BEEF-vdW gives Sn substituting for Ge (next to 3 Hf and 6 Ru) in HfRuGe (Cc) (1 in 12) (remark: doubtful: it includes the strain energy of another functional's geometry) a substitution energy E_sub of 1.1 eV.

DFT-HSE06 gives Zn substituting for Ga in Ti4GaGeN2 (P-6m2) (1 in 4) a substitution energy E_sub of 0.6 eV.

DFT-r2SCAN gives a substitutional zinc impurity at the aluminum site (Zn_Al) in Y2Cu4AlGe3 (P-4m2, tetragonal) (1 out of 4) a substitution energy E_sub of 0.3 eV.

DFT-PBEsol predicts that W substituting for Mo in Ta2Mo (C2/m) (1 in 12) has a substitution energy E_sub of 0.2 eV.

DFT-HSE06 predicts that Br substituting for S (next to 2 Cu and 2 Ge) in Cu2GeS3 (Imm2) (1 in 15) (remark: doubtful: it includes the strain energy of another functional's geometry) has a substitution energy E_sub of 1.1 eV.

PET-OMat-S (machine-learned potential) gives a substitutional arsenic impurity at the cobalt site (As_Co) in CsCl-type CoGa (1 out of 16) a substitution energy E_sub of 2.8 eV.

PET-OMat-S (machine-learned potential) gives a substitutional cadmium impurity at the copper site (Cd_Cu) in 2H beta-CuCNS (1 out of 8) a substitution energy E_sub of 0.3 eV.

DFT-PBEsol predicts that a substitutional indium impurity at the tin site (In_Sn) in Hf2SnS3Se3 (P3m1, trigonal) (1 out of 4) (remark: doubtful: it includes the strain energy of another functional's geometry) has a substitution energy E_sub of 0.3 eV.

DFT-HSE06 gives a substitutional tantalum impurity at the silver site (Ta_Ag) in φ-AgIn2 (I4/mcm, tetragonal) (1 out of 8) (remark: doubtful: it includes the strain energy of another functional's geometry) a substitution energy E_sub of 1.6 eV.

DFT (LDA) predicts that a substitutional zinc impurity at the gallium site (Zn_Ga) in AuCu2GaTe4 (I-42m, tetragonal) (1 out of 4) (remark: doubtful: it includes the strain energy of another functional's geometry) has a substitution energy E_sub of 0.9 eV.

r2SCAN+D3(BJ) gives a substitutional zinc impurity at the aluminum site (Zn_Al) (4-fold site) in dicalcium aluminate (Ca2Al2O5) (Fmmm, orthorhombic) (1 out of 8) a substitution energy E_sub of 5.8 eV.

DFT-PBEsol gives a substitutional oxygen impurity at the nitrogen site (O_N) (next to 4 V and 2 W) in V2W2CN3 (Fmm2, orthorhombic) (1 out of 9) a substitution energy E_sub of -0.4 eV.

BEEF-vdW gives a substitutional palladium impurity at the platinum site (Pd_Pt) in SrPtZn (Pnma, orthorhombic) (1 out of 8) (remark: doubtful: it includes the strain energy of another functional's geometry) a substitution energy E_sub of 0.4 eV.

PET-OMat-S (machine-learned potential) gives Se substituting for I in a sheet of RhClI2 (1 in 16) a substitution energy E_sub of 0.6 eV.

HSE06+D3(BJ) predicts that Cu substituting for Ga in GaS (R-3m) (1 in 14) has a substitution energy E_sub of 2.0 eV.

vdW-DF2 gives a substitutional tin impurity at the antimony site (Sn_Sb) (site 2 of 3) in ordered InAs0.4Sb0.6 (Cm, monoclinic) (1 out of 9) (remark: doubtful: it includes the strain energy of another functional's geometry) a substitution energy E_sub of 0.8 eV.

r2SCAN+D3(BJ) predicts that a substitutional palladium impurity at the silver site (Pd_Ag) in chalcopyrite silver aluminum selenide (1 out of 10) (remark: doubtful: it includes the strain energy of another functional's geometry) has a substitution energy E_sub of 0.8 eV.

r2SCAN+D3(BJ)-ATM gives In substituting for Cd (site 3 of 4) in Cd2SeTe (Cm) (1 in 16) a substitution energy E_sub of 0.9 eV.

DFT-HSE06 predicts that a substitutional selenium impurity at the nitrogen site (Se_N) in Ti2AlN (P63/mmc, hexagonal) (1 out of 8) has a substitution energy E_sub of 5.0 eV.

r2SCAN+rVV10 gives a substitutional cadmium impurity at the silver site (Cd_Ag) in Ag2HgSnS2Te2 (Fmm2, orthorhombic) (1 out of 8) a substitution energy E_sub of -0.4 eV.

DFT-HSE06 gives a substitutional barium impurity at the potassium site (Ba_K) in KGeTe3 (P-1, triclinic) (1 out of 6) (remark: doubtful: it includes the strain energy of another functional's geometry) a substitution energy E_sub of -1.2 eV.

TM gives a substitutional nitrogen impurity at the oxygen site (N_O) (next to 2 Cu) in YCuO3 (Pbcm, orthorhombic) (1 out of 24) (remark: doubtful: it includes the strain energy of another functional's geometry) a substitution energy E_sub of 4.1 eV.

DFT-PBEsol predicts that Sb substituting for Pb in PbSn2S3 (P-3m1) (1 in 4) (remark: doubtful) has a substitution energy E_sub of 1.3 eV.

DFT-r2SCAN predicts that a substitutional palladium impurity at the platinum site (Pd_Pt) in Y2Pt (Pnma, orthorhombic) (1 out of 8) has a substitution energy E_sub of 1.1 eV.